Simulation summary

formula & space group & case & theory & remark & result \\
\hline
Ru₄ZrMg & #216 & biaxial ε∥ = +1%, (001) plane & HSE & without LO-TO splitting & highest Γ-point phonon frequency 309 1/cm \\
Be₄RbAs₃ & #123 & - & GAM & doubtful: the gap is so narrow that the bands may be inverted & direction-averaged hole mass mh (harmonic mean) 0.191 m_e \\
BiNiBaO₆ & #149 & - & MACE-MPA-0 (machine-learned potential) & - & lowest zone-center optical phonon frequency (negative if imaginary) 77.96 1/cm \\
MnTeF & P3m1 & - & DFT-LDA & not the ground state & magnetic moment 1.44 μ_B/atom \\